Calculated properties

Calculations on Ru_i in TiSi (#62) with r2SCAN meta-GGA (remark: not checked against measurements) yield a dissolution energy of Ru, referenced to bulk Ru of 3.42 eV.
Calculations on interstitial V in Mo2C (Pbcn) with PBEsol on r2SCAN geometries (remark: not checked against measurements) yield a dissolution energy of V, referenced to bulk V of 4.01 eV.